A surface Ta atom (bonded to H and 3 N, and to C and Si of the adsorbate; 0.1 Å above the adsorbate-free surface's top heavy atom) beside reacted SiMe2(NMe2)2 (split into C4H12NSi (on Ta) and C2H6N (on Ta)) on bare θ-TaN(0001), ending in Ta (surface coverage 1.12 nm⁻²) was studied in r²SCAN ΔSCF on r²SCAN+rVV10 geometries (remark: its lab check passed, but had no case like this; the surface is metastable, as it has a lower form; other products may be lower), where its Ta 4f7/2 CLS relative to the substrate component equals -0.80 eV, its initial-state part of BE(Ta 4f7/2) − BE(substrate Ta 4f7/2) equals -0.41 eV and its Ta 4f7/2 XPS shift due to final-state effects, measured from the substrate's own peak equals -0.39 eV.